Computed values

[DFT (PBEsol)] ordered Ge0.25Si0.75O2 [P321], ordered P321 structure with 12% unlike-atom pairs: relative energy vs. P3 ordering = -4.592 meV/atom